First-principles data

Task: estimate the r2SCAN+rVV10 result for the reaction Zr* + 4 F* + 3 SiI4(g) → Zr vacancy + ZrFI3(g) + 3 SiFI3(g) at a top Zr atom (originally bonded to 6 F) on ZrF4 (amorphous) (A = 1.39 nm² per surface cell) (remark: this method missed its lab check on which materials etch; one site of one small amorphous model).
Answer: overall reaction energy, normalized per atom removed 2.14 eV

Task: estimate the RPBE//r2SCAN+rVV10 result for the etch reaction CuCl(s) + pyridine(g) → CuCl(py)(g) (py = pyridine) of bulk CuCl crystal (F-43m) (remark: only r2SCAN+rVV10 has a lab check's verdict).
Answer: overall reaction energy, normalized per atom removed -0.43 eV

Task: estimate the rev-vdW-DF2//r2SCAN+rVV10 result for the reaction Mn* + 2 Cl* + 2 C2H6(g) → Mn vacancy + Mn(C2H5)2(g) + 2 HCl(g) at a top Mn atom (originally bonded to 5 Cl) on MnCl2(10-14) (A = 1.58 nm² per surface cell) (remark: r2SCAN+rVV10 missed its lab check on which materials etch).
Answer: overall reaction energy, normalized per atom removed 6.79 eV

Q: What does RPBE//r2SCAN+rVV10 give for the reaction Sc* + 3 F* + NH3(g) → Sc vacancy + ScF3(NH3)(g) at a top Sc atom (originally bonded to 6 F) on sixfold-coordinated site on ScF3(100) (A = 1.62 nm² per surface cell) (remark: not checked against measurements; includes a rearrangement of the surface; the vacancy's form may be peculiar to r2SCAN+rVV10)?
A: The overall reaction energy, normalized per atom removed is 2.98 eV.

Q: What does HSE06-D3(BJ)//r2SCAN+rVV10 give for the reaction Sn* + 4 F* + PEt3(g) → Sn vacancy + SnF4(PEt3)(g) at a top Sn atom (originally bonded to 6 F) on SnF4(001) (A = 1.65 nm² per surface cell) (remark: not checked against measurements)?
A: The overall reaction energy, normalized per atom removed is 2.41 eV.